Computed values

1. monoclinic CuNb2O6 [#14], (010) slab, top layer half a layer of Cu, then O, O, Nb, O, O, Nb, O, O and Cu: r2SCAN meta-GGA m_loc of the uppermost Cu sites 0.62 μB
2. monoclinic O9V2Zn4 [#4], Al dopant on a Zn site, Wyckoff site 2a, x = 0.28, y = 0.7, z = 0.39: HSE06 hybrid DFT (remark: further charges may be stable) (+/0) thermodynamic transition level above the valence band edge 2.72 eV, (+/0) thermodynamic transition level below the conduction band edge 1.27 eV
3. rhombohedral AlBiCdTe [#160], neutral missing Al atom, in the aluminum-rich limit: r2SCAN+rVV10 defect formation enthalpy ΔHf 2.2 eV
4. orthorhombic ordered InAs0.25P0.75 [#38], (100) slab, top layer In2AsP, then In2P2, from the bulk band edges: HSE06 hybrid DFT valence band maximum below the vacuum level 5.4 eV
5. In2GeSe [I-42d], Se on In's site: DD-RSH-CAM (+/0) thermodynamic transition level above the valence band edge 0.06 eV, (+/0) thermodynamic transition level below the conduction band edge 0.48 eV, (0/-) thermodynamic transition level above the valence band edge 0.52 eV, (0/-) thermodynamic transition level below the conduction band edge 0.02 eV
6. monoclinic I2NbSe2 [#12]: r2SCAN+rVV10 ΔEf -0.7 eV per atom
7. tetragonal ordered CuGa0.5Al0.5Se2 [#82], (110) slab, top layer CuGaSe2, then CuAlSe2, from the bulk band edges: HSE06 hybrid DFT valence band maximum below the vacuum level 5.8 eV
8. rhombohedral Bi2Te3 [R-3m], (01-111) surface, ending in Te (out of BiTe) over Bi (out of BiTe) and Te, from the bulk band edges: r2SCAN+rVV10 valence band maximum below the vacuum level 5.0 eV [expt.: Bi2Te3 (R-3m): ionisation energy = 5.3 eV (photoemission threshold)]
9. zinc-blende ZnS [F-43m], Na on Zn's site next to a vacancy of Zn: HSE06 hybrid DFT (remark: the host may rearrange around Na_Zn–v_Zn(0); Na_Zn–v_Zn can rearrange into a lower defect) (0/-) thermodynamic transition level above the valence band edge 0.43 eV, (0/-) thermodynamic transition level below the conduction band edge 2.94 eV
10. tetragonal In2P4SnZn [#121], (110) slab, top layer P, then 2 In, from the bulk band edges: HSE06 hybrid DFT valence band maximum below the vacuum level 5.5 eV
11. orthorhombic AuK2P [#63], Mn dopant on an Au site: HSE06 hybrid DFT (+/0) thermodynamic transition level above the valence band edge 0.80 eV, (+/0) thermodynamic transition level below the conduction band edge 0.69 eV
12. orthorhombic La2O5Zn2 [#62], Zr dopant on a La site: HSE06 hybrid DFT (+/-) thermodynamic transition level above the valence band edge 2.88 eV, (+/-) thermodynamic transition level below the conduction band edge 0.52 eV
13. SrW0.9Mo0.1O4 [#88], random mixed crystal: r2SCAN meta-GGA ⟨dNN(W–O)⟩ 1.79 Å, ⟨dNN(Mo–O)⟩ 1.77 Å
14. triclinic AgInS5Zn3 [#1]: r2SCAN meta-GGA ΔEf -0.8 eV per atom
15. Sc2WO6 [P42/mnm]: r2SCAN meta-GGA atomic volume 12 Å3/atom
16. triclinic Al4O9Sr3 [#2], (010) slab, top layer Sr, then O and, on the other side, top layer O, then Al: r2SCAN meta-GGA mean surface energy γ 1.22 J m-2, offset of occupied surface levels above the VB edge 0.51 eV, onset of empty surface states below the bulk CB edge 0.35 eV, average isotropic surface stress (positive = tensile) -0.5 N/m